Calculated properties

compound; space group; system; method; remark; result
ordered Co2Ge0.5Si0.5; P-6m2, #187; -; DFT (PBEsol); -; density of states within about 0.2 eV of the Fermi level 0.977 states/eV per atom
WNbMo2; C2/m, #12; keeping the TaNbMo2 lattice; DFT-LDA; -; "density of states within about 0.2 eV of the Fermi level 0.460 states/eV per atom; mean Fermi velocity 7.277 10⁵ m/s"
CoAl2; P-3m1, #164; P = 2 GPa; DFT-LDA; -; "density of states within about 0.2 eV of the Fermi level 0.649 states/eV per atom; spin polarisation near the Fermi level 1.20 %; largest spin moment on one atom 0.212 μB"
TiNbC; R3m, #160; -; WC; -; "density of states within about 0.2 eV of the Fermi level 0.734 states/eV per atom; mean Fermi velocity 3.313 10⁵ m/s"
NiCu3; R-3m, #166; +1% equibiaxial strain in (0001); PW91; -; "density of states within about 0.2 eV of the Fermi level 0.533 states/eV per atom; mean Fermi velocity 5.327 10⁵ m/s"
HfTiN2; P4/mmm; -; AM05; -; "density of states within about 0.2 eV of the Fermi level 0.389 states/eV per atom; mean Fermi velocity 7.721 10⁵ m/s"
Sb2NAs; P-4m2, #115; keeping the In2NAs lattice; DFT-LDA; -; "density of states within about 0.2 eV of the Fermi level 0.250 states/eV per atom; mean Fermi velocity 4.564 10⁵ m/s"
ZrTi2N3; I4/mmm, #139; +1% equibiaxial strain in (001); DFT (PBE); -; "density of states within about 0.2 eV of the Fermi level 0.401 states/eV per atom; energy relative to the unstrained cell 3.935 meV/atom; mean in-plane stress, positive in tension 5.763 GPa"
MoNbRu2; P4/mmm, #123; -; DFT-LDA; -; "density of states within about 0.2 eV of the Fermi level 1.135 states/eV per atom; mean Fermi velocity 5.143 10⁵ m/s"
NbS2; P-3m1; -; PBE+D3(BJ); -; "density of states within about 0.2 eV of the Fermi level 0.538 states/eV per atom; mean Fermi velocity 4.865 10⁵ m/s"
YHfFe4; F-43m, #216; spin polarization neglected; DFT (PBEsol); -; "density of states within about 0.2 eV of the Fermi level 1.764 states/eV per atom; energy relative to the ferromagnetic start 154.5 meV per Fe atom"
LuRu3C; Pm-3m; -2.4% biaxial strain in the (110) plane; r2SCAN meta-GGA; -; "density of states within about 0.2 eV of the Fermi level 0.563 states/eV per atom; energy relative to the unstrained cell 25.12 meV/atom; mean in-plane stress, positive in tension -12.44 GPa"
rock salt scandium monoantimonide; Fm-3m, #225; -; DFT (PBE); -; "density of states within about 0.2 eV of the Fermi level 0.184 states/eV per atom; mean Fermi velocity 6.529 10⁵ m/s; shear modulus (Hill average) 35.52 GPa; Young's modulus (Hill average) 90.35 GPa; elastic constant C11 151.0 GPa; elastic constant C12 23.54 GPa"
HfTa2Nb2C5; R-3m, #166; -1.5% equibiaxial strain in (0001); WC; -; density of states within about 0.2 eV of the Fermi level 0.283 states/eV per atom
In4PbSiP4; Amm2, #38; -; DFT (PBEsol); doubtful; density of states within about 0.2 eV of the Fermi level 0.305 states/eV per atom
rhombohedral elemental antimony; R-3m, #166; -1% equibiaxial strain in (0001); PBEsol+D3(BJ); doubtful; density of states within about 0.2 eV of the Fermi level 0.113 states/eV per atom
CoAu2Ag; Pmm2, #25; +1.5% biaxial strain in (001), no Poisson relaxation; DFT-LDA; -; "density of states within about 0.2 eV of the Fermi level 1.210 states/eV per atom; mean Fermi velocity 2.486 10⁵ m/s; spin polarisation near the Fermi level -73.44 %; largest spin moment on one atom 1.793 μB"
Lu2CoZrO6; Fm-3m; -; DFT (PBE); doubtful; "density of states within about 0.2 eV of the Fermi level 0.315 states/eV per atom; spin polarisation near the Fermi level 73.52 %; largest spin moment on one atom 0.641 μB"
HfTi2WN4; P3m1, #156; P = 4.5 GPa; SCAN; -; density of states within about 0.2 eV of the Fermi level 0.480 states/eV per atom
RuCo2Si3; P4/mmm, #123; -; DFT (PBEsol); -; "density of states within about 0.2 eV of the Fermi level 0.524 states/eV per atom; Drude plasma energy (mean over directions) 4.696 eV; Drude plasma energy (in the basal plane) 5.380 eV; Drude plasma energy (along c) 2.878 eV; resistivity times mean free path, ρλ (mean over directions) 10.70 10⁻¹⁶ Ω m²; resistivity times mean free path, ρλ (in the basal plane) 7.894 10⁻¹⁶ Ω m²"
ordered Hf0.5Ti0.5Si; P2_1/m, #11; +1.6% equibiaxial strain in (001); DFT (PBEsol); -; "density of states within about 0.2 eV of the Fermi level 0.277 states/eV per atom; energy relative to the unstrained cell 6.906 meV/atom; mean in-plane stress, positive in tension 4.440 GPa"
GaAl6; C2/m, #12; -; DFT (PBE); doubtful: the k-mesh, or the interpolation on it, may be too coarse; density of states within about 0.2 eV of the Fermi level 0.391 states/eV per atom
ordered In0.75Ga0.25; Cmmm, #65; -3% equibiaxial strain in (100); DFT (PBEsol); -; "density of states within about 0.2 eV of the Fermi level 0.427 states/eV per atom; mean in-plane stress, positive in tension -1.773 GPa"
Cu2I3; R-3c, #167; P = 8 GPa; GFN1-xTB (tight binding); -; density of states within about 0.2 eV of the Fermi level 1.059 states/eV per atom